r2SCAN+rVV10 run on Mo/o-Hf₀.₅Zr₀.₅O₂/Mo stack in short circuit ((001)-oriented Pca2_1 film, (110)-oriented metal), 8 cation planes thick, ordered alloy, bcc Mo strained to fit the film, abrupt single-domain model, polarization counted from cubic fluorite, with Hf in place of all the outermost cations at its top interface, polarized away from the top interface, at the interface that the polarization points toward (remark: not checked against measurements) finished: areal number density of film Zr to electrode Mo contacts = 13.9 per nm², shortest contact distance between film Zr and electrode Mo atoms = 2.81 Å, interatomic distance averaged over Zr(film)···Mo(electrode) contacts = 3.19 Å